Simulation summary

| crystal | case | functional | remark | result |
|---|---|---|---|---|
| the gas-phase ligand exchange MoHCl3 + BH3 → MoH2Cl2 + BH2Cl | - | collision-limit rate theory on PW6B95-D3(BJ)//ωB97X-D3(BJ) | not checked against measurements; no saddle was found, and the real rate may be far lower | log10 of the upper-bound bimolecular rate constant in cm³/(molecule·s) at 100 °C (high-pressure limit) -14.4; log10 of the upper-bound bimolecular rate constant in cm³/(molecule·s) at 200 °C (high-pressure limit) -13.0; log10 of the upper-bound bimolecular rate constant in cm³/(molecule·s) at 300 °C (high-pressure limit) -12.1; log10 of the upper-bound bimolecular rate constant in cm³/(molecule·s) at 400 °C (high-pressure limit) -11.5 |
| wurtzite GaN | Be-Zn pair (Be_Ga–Zn_Ga), charge -1, spin 1/2, about C1 symmetry, nucleus: Be with 4 N at 1.80 to 1.83 Å, part of the defect, 1.81 Å from the atom with the most spin | HSE06 hybrid DFT | - | l = 1 component of the spin population in the atom's PAW sphere -0.004 electrons |